Computed values

ZnTe (110) covered by MoPt2Si3; r²SCAN with HSE06 band edges (remark: this method failed its lab check); n-type Schottky barrier height: 1.30 eV; p-type Schottky barrier height: 0.66 eV
4H-SiC (0001) covered by LaRh2; r²SCAN with HSE06 band edges (remark: this method failed its lab check); n-type Schottky barrier height: 1.63 eV; p-type Schottky barrier height: 1.51 eV